formula  space group  case  functional  work function [eV]  expt.
hexagonal ZrSn2(0001) surface  P6222, No. 180  -  r2SCAN  3.92  -
tetragonal HfZr2S(310) surface  P42/n, No. 86  -  r2SCAN  3.30  -
tetragonal V5Mn4Fe2(114) surface  I4/mmm, No. 139  -  r2SCAN  4.03  -
orthorhombic Cs2WO3(001) surface  Immm, No. 71  -  r2SCAN+rVV10  1.57  -
LaNiSnH2  P63/mmc  (10-12) surface, another cut, no spin  r2SCAN  3.60  -
Ni3SnN  Pm-3m  (111) surface, no spin  r2SCAN  4.81  -
C15 NbCo2(211) surface  Fd-3m, No. 227  -  r2SCAN  4.40  -
hcp rhenium(0001) surface  -  -  r2SCAN  4.97  work function = 5.5 eV (hcp, (0001) face, highest reported value)
Au9Ti24N16  Cm  (001) surface  r2SCAN  4.27  -
orthorhombic BaLa2BC2O(201) surface  Cmcm, No. 63  -  r2SCAN  1.67  -
V8GaC4  C2/m  (001) surface  r2SCAN+rVV10  4.20  -
monoclinic V3O(101) surface  P21/m, No. 11  -  r2SCAN  3.88  -